Task: estimate the r2SCAN+rVV10 result for TiCl4 adsorbed on a full inhibitor layer of acetylacetone (enol) (bound by Hacac → C5H7O2* + ½ H2; 3.4 per nm²), less one molecule per cell, on bare TiN(100) slab (cell footprint 1.78 nm²) (remark: it binds more strongly between the inhibitors; the adsorbed precursor is ionized, so this holds only at about one per cell).
Answer: shortest distance from the molecule's Cl to an inhibitor's H 2.84 Å, height of the precursor's Ti above the undisturbed layer's top heavy atom 3.3 Å and net Bader charge of the adsorbed molecule -0.58 e

Task: estimate the HSE06-D3(BJ)//r2SCAN+rVV10 result for the reaction SiH2Cl* + H* → SiH2* + HCl(g) (elimination from an adsorbed fragment; the group's Cl leaves with the other site's H, and its Si atom bonds to that site) at two neighbouring atoms of a step's edge (C-SiH2Cl and C-H) on 4H-SiC(0001) with single-bilayer steps and hydrogen passivation everywhere but the reaction site (cell cross-section 2.62 nm² parallel to the surface) (remark: not checked against measurements; a higher saddle may lie on the way; the reference surface relaxed to a lower form; the saddle covers only part of the step).
Answer: activation barrier 3.42 eV and reverse barrier (from the adsorbed products) 0.37 eV

Task: estimate the rev-vdW-DF2 result for the ligand dissociation step Ni(cyclo[CCHCHCHCH])(CH2CHCH2)(ad) → cyclo[CCHCHCHCH](ad) + Ni(CH2CHCH2)(ad) on the Si-terminated (111) facet of NiSi2 (remark: this method missed its lab check; the barrier may be far too high, as the path may not begin at the reactant's lowest pose).
Answer: activation barrier from the adsorbed reactant 0.52 eV

Q: What does LAK on r2SCAN geometries give for an In atom (bonded to 4 O and 1 H; to 6 O without the defect; 1.87 Å from the defect) at interstitial H (charge -1; as H on metal; nearest metals In at 1.8 Å, In at 1.9 Å, Zn at 2.8 Å, Zn at 3.0 Å and Zn at 3.3 Å) in low-density non-crystalline InGaZnO4 (mass density 5.24 g/cm³) (remark: such values missed their lab check, which had only other elements; a learned potential made the glass; usually not the lowest form at this charge; includes a lasting rearrangement of the glass)?
A: The quadrupole coupling C_Q of ¹¹⁵In is 200 MHz.

Q: What does r2SCAN on HSE06 geometries give for the (V_{O} + V_{Al}) complex in theta-alumina (charge -2, spin 1/2, on the Al site with 4 O at a mean 1.77 Å and the O site with 3 Al at a mean 1.83 Å, about Cs symmetry, nucleus: O with 3 Al at 1.75 to 1.85 Å, 1.85 Å from the atom with the most spin, mean of 2 alike) (remark: in a test radical the isotropic part was over 25% off the all-electron value)?
A: The isotropic ¹⁷O hyperfine coupling a is -37.5 MHz and the axial ¹⁷O hyperfine coupling b (A∥ = a + 2b) is -3.52 MHz.

Task: estimate the r²SCAN result for an O atom (bonded to 1 In, 1 Ga and 1 Zn; 3.21 Å from the defect) at interstitial H (charge +1; as a hydroxyl; nearest metals Zn at 2.4 Å, Ga at 2.5 Å, In at 2.7 Å, Zn at 2.8 Å and Ga at 3.1 Å) in amorphous oxide with a metal composition of In:Ga:Zn = 2:1:1 (remark: such values missed their lab check; a learned potential made the glass).
Answer: quadrupole coupling C_Q of ¹⁷O 5.38 MHz and field-gradient asymmetry η 0.23

Q: What does vdW-DF2 give for SiH(NMe2)3 adsorbed on bare NiAl(110) (molecular adsorbate, areal density 1.08 nm⁻²) (remark: the same calculation in r2SCAN+rVV10 missed its lab check; at best metastable, as a reacted form is lower in r2SCAN+rVV10)?
A: The adsorption energy (negative if bound) is -0.51 eV.

Task: estimate the transition-state theory on optB88-vdW//r2SCAN+rVV10 result for the reaction N-H* + SiHCl3 → N-SiHCl2* + HCl on a-Si2N2O with NH2, OH and NH surface densities of 1.7, 3.4 and 3.4 nm⁻² (1.18 nm² supercell, gas pressure 10 Pa) (remark: r2SCAN+rVV10 missed its lab check on sticking probabilities; includes a surface proton's move; its edge-sharing tetrahedra may be unusually reactive; one patch of a glass that a learned potential made; the product isn't quite the equation's; the slab has a lower form; with estimated vibrations).
Answer: log10 of the net rate per site in s⁻¹, ignoring competing reactions (150 °C) -0.5, log10 of the net rate per site in s⁻¹, ignoring competing reactions (250 °C) -0.5, log10 of the net rate per site in s⁻¹, ignoring competing reactions (350 °C) -0.5 and log10 of the net rate per site in s⁻¹, ignoring competing reactions (450 °C) -0.5

Q: What does ωB97M-V/SMD//B3LYP-D4 give for the first transition state for H3PO4-assisted hydrolysis of the Si–N bond in the silicon nitride cluster model Si(NHSiH3)(OH)2-NHSiH3 in aqueous solution (3 further explicit waters, etchant at 1 mol/L, associative path; at this point: Si-O forms)?
A: The Si-N Wiberg bond order (bond to the leaving group) is 0.51, the intrinsic atomic orbital charge on the central Si is 1.81 e, the intrinsic atomic orbital charge on the leaving N is -0.95 e and the Si-O Wiberg bond order (forming bond) is 0.21.

Q: What does r2SCAN-D4//ωB97X-D3(BJ) give for the gas-phase dissociative ionization e⁻ + Ga(C5Me5)Me → GaMe + C5Me5⁺ + 2 e⁻ (remark: not checked against measurements)?
A: The thermochemical threshold energy at 0 K is 7.75 eV.

Task: estimate the ωB97M(2)//PBE0-D3(BJ) result for the gas-phase reaction TeBr2 + NH3 → TeBr(NH2) + HBr (remark: not checked against measurements; the barrier from the reactants' complex may be much higher).
Answer: activation enthalpy at 298 K (one step, from separated reactants) 112.2 kJ/mol

Q: What does LAK on r2SCAN geometries give for an O atom (bonded to 2 In, 1 Ga and 1 Zn; 2.48 Å from the defect) at interstitial H (charge +1; as a hydroxyl; nearest metals Zn at 2.2 Å, Ga at 2.5 Å, In at 2.6 Å, In at 2.9 Å and In at 2.9 Å) in amorphous In-Ga-Zn oxide (In:Ga:Zn = 3:1:2) (remark: such values missed their lab check; a learned potential made the glass)?
A: The quadrupole coupling C_Q of ¹⁷O is 2.94 MHz.

Task: estimate the a collision-limit estimate on ωB97M-V//PBE0-D3(BJ) result for the gas-phase reaction RuCl → Ru + Cl (remark: not checked against measurements; unsure, as CCSD(T) disagrees; spin-orbit coupling is treated only roughly).
Answer: log10 of an upper bound on the high-pressure rate constant in s⁻¹ (200 °C) -25.7, log10 of an upper bound on the high-pressure rate constant in s⁻¹ (300 °C) -18.6 and log10 of an upper bound on the high-pressure rate constant in s⁻¹ (400 °C) -13.6

Task: estimate the r2SCAN ΔSCF on HSE06 geometries result for a Zr atom (bonded to 7 O at 1.96 to 2.41 Å; 0.3 Å into the amorphous SiO2 from the SiO2/ZrO2 interface nearest the channel's lower face) in a stack of ZrO2/SiO2 on Si(001) (remark: atoms' shifts narrowly missed their lab check; one small model of the interface; a final state kept from drawing electrons into an empty level; includes this model's interface dipole).
Answer: core-level Zr 3d binding-energy shift (relative to the mean line inside the amorphous ZrO2) 0.14 eV

Task: estimate the transition-state theory on r2SCAN+rVV10 result for the reaction Si-N + HCl → Si-Cl + H-N of one molecule with one Si-N bond in a-SiCN:H with 39 at.% H (modeled as Si36N22C28H54) (single representative site, d(Si–N) = 1.77 Å, attacked Si coordination: 3 N + 1 C, leaving N coordination: 3 Si, ∠Si–N–Si = 118° and 122° to the breaking bond) (remark: not checked against measurements; the glass is a bond-switching model; may be several orders of magnitude too high; the highest of 2 saddles; the molecule is no longer intact at the start; rough, as the saddle's unstable mode wasn't resolved; no tunnelling or back reaction).
Answer: log10 of the rate constant in s⁻¹ (once the molecule is beside the bond, 25 °C) -1.3

Task: estimate the r2SCAN+rVV10 with HSE06 band edges + a hydrogenic model with r2SCAN's band mass result for B_{i} in In3AlAs4 in P-43m, cubic (ordered phase of the alloy, optimal growth conditions for incorporation, B chemical potential -0.12 eV relative to its elemental reference) (remark: a lower state may be missing; not checked against measurements).
Answer: formation energy with Fermi level at valence band top (charge 0) 3.88 eV

Task: estimate the B2GP-PLYP-D3(BJ)//ωB97X-D3(BJ) result for the gas-phase dissociative electron attachment e⁻ + RhH(CO)3 → Rh(CO)3⁻ + H (remark: not checked against measurements).
Answer: thermochemical threshold energy at 0 K 0.26 eV

Task: estimate the rev-vdW-DF2 result for Ir(CH2CHCH2)(CO)2(a) → Ir(CH2CHCH2)(CO)(a) + CO(a) on the iridium (211) surface (remark: this method missed its lab check).
Answer: activation barrier from the adsorbed reactant 0.04 eV

Q: What does ωB97M-V//ωB97X-D3(BJ) give for the gas-phase reaction TeH(CF3)⁻ → TeH⁻ + CF3 (remark: not checked against measurements)?
A: The dissociation energy at 0 K is 0.86 eV.

Task: estimate the ωB97X-D3(BJ) result for gaseous WH3 (name: tungsten trihydride).
Answer: zero-point energy 0.479 eV

Q: What does detailed balance with unit sticking on rev-vdW-DF2 give for SiH(CH3)3 adsorbed on Cu(111) (remark: this method missed its lab check on binding energies)?
A: The log10 of the desorption rate constant in s⁻¹ (200 °C) is 10.0, the log10 of the desorption rate constant in s⁻¹ (300 °C) is 10.9 and the log10 of the desorption rate constant in s⁻¹ (400 °C) is 11.4.

Q: What does rev-vdW-DF2 with spin-orbit coupling give for monolayer H-MoTe2 on a polar monolayer of α-In2Se3 (2×2 on √3×√3 cells, rotated by 30°, the polar layer strained to fit, as the polar layer's dipole switches from away from H-MoTe2 to toward it) (remark: not checked against measurements; rough, as the gap is nearly or fully closed)?
A: The change in the mean electrostatic potential at H-MoTe2's atoms relative to the polar layer's is 0.762 V.

Q: What does a collision-limit estimate on ωB97M(2)//PBE0-D3(BJ) with Lindemann falloff give for the gas-phase reaction SiBr2(CH3)2 → SiBr2CH3 + CH3 (remark: not checked against measurements)?
A: The log10 of an upper bound on the rate constant in s⁻¹ (300 °C, in 100 Pa of N2) is -16.6.

Task: estimate the r2SCAN-D4//ωB97X-D3(BJ) result for gaseous VOBr2 (name: dibromooxovanadium) (remark: not checked against measurements; the double hybrid and the other functionals disagree).
Answer: vertical ionization energy 9.52 eV

Q: What does r2SCAN-D4//ωB97X-D3(BJ) give for the gas-phase dissociative electron attachment e⁻ + MoO2Cl(OMe) → MoO2(OMe) + Cl⁻ (remark: not checked against measurements)?
A: The thermochemical threshold energy at 0 K is 0.89 eV.

Task: estimate the LC-ωPBE-D3(BJ)/SMD//B3LYP-D4 result for aqueous-phase scission by H3PO4 of the Al–O linkage in the [Al(OH)3–OSi(OH)3]⁻ cluster representing a silicate of aluminum (alternative path (not the lowest found) with the incoming ligand adding to the metal first, 3 extra explicit waters, 1 M etchant) (remark: this method missed its lab check; the metal has fewer neighbors than in many solids, so may react far more easily than its film; the metal may hold too few waters; ωB97M-V's barriers on metals are below measured ones; forms with a further bridge, which can be much lower, were left out).
Answer: Gibbs energy barrier at 25 °C (largest rise from the reactants or any minimum reached first) 44.6 kJ/mol

Task: estimate the PBE0-D3(BJ)//ωB97X-D3(BJ) result for the gas-phase ion-pair formation e⁻ + GaMe2(CF3) → GaMe2⁺ + CF3⁻ + e⁻ (remark: not checked against measurements).
Answer: thermochemical threshold energy at 0 K 7.53 eV

Q: What does LAK on r2SCAN geometries give for an O atom (bonded to 3 Ga at 1.84 to 1.96 Å) in a-Ga-Zn-O (cation ratio Ga:Zn = 1:1) (melt-quench model no. 2, without defects) (remark: such values missed their lab check; a learned potential made the glass)?
A: The quadrupole coupling C_Q of ¹⁷O is 3.68 MHz.

Q: What does PBEsol + non-self-consistent spin-orbit coupling on rescaled r2SCAN geometries give for a freestanding (111) thin film (t = 1.43 nm) of gold in Fm-3m, cubic (number of atomic layers N = 6)?
A: The density of states at the Fermi level is 0.321 states/(eV atom).

Q: What does RPBE//r2SCAN+rVV10 give for the etch step (*Si)GeH3 + HF(g) → *SiH + GeH3F(g) (HF breaking the last Ge-Si back bond) on Si(111) with every top Si atom bearing a single H (simulation cell with a 1.15 nm² cross-section parallel to the surface) (remark: r2SCAN+rVV10 missed its lab check on barriers)?
A: The activation barrier (from the adsorbed state) is 1.90 eV, the transition-state energy (relative to the separated reactants) is 1.91 eV and the reverse barrier (from the adsorbed products) is 2.07 eV.

Q: What does RPBE//rev-vdW-DF2 give for AlCl2F adsorbate on Al3Ta(110), Al-terminated (remark: the same calculation in rev-vdW-DF2 missed its lab check)?
A: The adsorption energy (negative if bound) is -1.61 eV and the formation energy (against Al(s), HCl(g), HF(g) and H2(g)) is -4.72 eV.

Q: What does scalar-relativistic LDA give for a single gas-phase pair of neutral Mo and Au atoms (spin treatment: unrestricted, state: lowest found) (remark: unlike r2SCAN's)?
A: The net number of unpaired spins (0.7 Å apart) is 3 and the net number of unpaired spins (1.5 Å apart) is 3.